First-principles data

bare W(110) slab, surface W atom (bonded to 10 W, and to F of the adsorbate; level with the adsorbate-free surface's top heavy atom; one of 2 alike) beside reacted CF2 (split into CF (on W) and F (on W)), at a coverage of 0.88/nm² by r2SCAN+rVV10 (remark: other products may be lower) -> shortest W–W bond 2.67 Å, largest bonded W–W distance 3.20 Å, W–F bond length to the adsorbate 2.11 Å